DFT results

TaFeB [P-62m]
functional: r2SCAN meta-GGA
compliances at 0 K (S11 + S12): 2.20 1/TPa
compliances at 0 K (S13): -0.84 1/TPa
compliances at 0 K (S33): 2.84 1/TPa

Sr4IrO6 [R-3c]
functional: r2SCAN meta-GGA
compliances at 0 K (S11 + S12): 5.23 1/TPa
compliances at 0 K (S13): -1.57 1/TPa
compliances at 0 K (S33): 5.54 1/TPa

MgHgSi2As4 [I-4]
functional: r2SCAN meta-GGA
compliances at 0 K (S11 + S12): 11.8 1/TPa
compliances at 0 K (S13): -7.28 1/TPa
compliances at 0 K (S33): 20.7 1/TPa

Pd4Se [P-421c]
functional: r2SCAN meta-GGA
compliances at 0 K (S11 + S12): 7.64 1/TPa
compliances at 0 K (S13): -5.46 1/TPa
compliances at 0 K (S33): 13.5 1/TPa

KZn2(BO3)Cl2 [R32]
functional: r2SCAN meta-GGA
compliances at 0 K (S11 + S12): 9.27 1/TPa
compliances at 0 K (S13): -6.17 1/TPa
compliances at 0 K (S33): 44.2 1/TPa

cobalt distannide [I4/mcm]
functional: r2SCAN meta-GGA
compliances at 0 K (S11 + S12): 4.34 1/TPa
compliances at 0 K (S13): -1.22 1/TPa
compliances at 0 K (S33): 6.24 1/TPa